DFT results

amorphous InGaZnO4 (cooled at 270 K/ps), O atom (bonded to 1 In, 1 Ga and 2 Zn; 3.46 Å from the defect) at interstitial H (charge +1; as a hydroxyl; nearest metals Ga at 2.3 Å, Zn at 2.5 Å, Zn at 2.7 Å, In at 2.8 Å and In at 3.5 Å) / LAK on r²SCAN geometries (remark: such values missed their lab check; a learned potential made the glass; includes a lasting rearrangement of the glass) / C_Q(¹⁷O) 2.23 MHz